Calculated properties

Task: estimate the r2SCAN result for the amorphous Tm2O3/InP interface (remark: a learned potential made the glass; this method failed its lab check).
Answer: ρ (insulator) 8.942 g/cm³ and ε_∞ of the gate dielectric 3.737